First-principles data

We ran r2SCAN+rVV10 with HSE06 band edges on cubic SrF2(111) deposited on hexagonal PbI2(0001) [4H polytype] and found that its valence offset (film less substrate) is -3.22 eV and its conduction offset (film less substrate) is 3.65 eV.